DFT results

La₂MgZnN (space group P4/mmm), under 4.5 GPa by PBEsol => min. optical phonon freq. at Γ (imag. as negative) 51.90 1/cm
CdZnS2 (space group Pmn21) by PBEsol (remark: without LO-TO splitting) => top zone-centre optical mode 320 1/cm
Ru₂Ni₃Ag (space group P4/mmm) by PBEsol (remark: without LO-TO splitting) => top zone-centre optical mode 262 1/cm
Zr2Pt2GeC (space group R3m) by PBEsol => effective mass of electrons 0.14 m_e
CrRh₄ (space group I4/m), -0.5% [100] uniaxial strain by PBEsol => net magnetic moment μ 0.26 μB per atom
Mg₄SnSiO₈ (space group I4̄) by PBEsol => ΔH_f -2.47 eV per atom
LaYCu₂O₄ (space group P6̄m2), superlattice with a 2 + 2 repeat by rev-vdW-DF2 => calculated bandgap energy 2.61 eV
CuCdAlS₃ (space group Cm) by PBEsol => min. optical phonon freq. at Γ (imag. as negative) 58.77 1/cm